First-principles data

crystal	space group	method	result
Pb3ZrTi2O9	Pmm2	r2SCAN meta-GGA	elastic constant C44 45.1 GPa; elastic constant C55 34.3 GPa; elastic constant C66 90.7 GPa
trigonal Tl₃Zn₂VF₉	P3̄m1, no. 164	r2SCAN+U	hull distance 1 meV per atom; calculated density 7.51 g/cc; formation energy with SOC -2.403 eV per atom